Simulation summary

We ran r²SCAN+rVV10//rev-vdW-DF2 on the elementary step SiH4* → SiH3* + H* on (CH3)3CN-covered Mo(110) with 1.7 preadsorbed (CH3)3CN per nm² (lateral cell area: 1.75 nm²) (remark: the same calculation in rev-vdW-DF2 missed its lab check on clean surfaces' barriers; an adsorbed state may be short-lived; it may split as it lands; no saddle was found on the path) and found that its maximum energy along the proposed reaction path, relative to the adsorbed reactant is 0.00 eV.